compound  symmetry  system  functional  aluminum-27 nuclear quadrupole coupling eQV_zz/h [MHz]  η  Voronoi atomic spin population ρ [electrons]  l = 0 projected spin population in the atom's PAW sphere [electrons]  site-projected net spin of p character (PAW sphere) [electrons]  N_d↑ − N_d↓ in the atom's PAW sphere [electrons]
α-aluminium oxide  R3̄c, No. 167  N–H defect pair (N_{O}–Hᵢ), charge +1, spin 1/2, about C1 symmetry, nucleus: Al with 5 O at 1.78 to 1.99 Å and 1 N at 2.22 Å, 2.22 Å from the atom with the most spin  HSE06  4.22  0.50  0.009  -0.002  0.001  0.004
2H-aluminium nitride  -  N self-interstitial (Nᵢ), charge +1, spin 1, about Cs symmetry, nucleus: Al with 4 N at 1.87 to 1.90 Å, 4.46 Å from the atom with the most spin, mean of 2 alike  HSE06  -2.79  0.65  0.003  0.001  0.002  0.001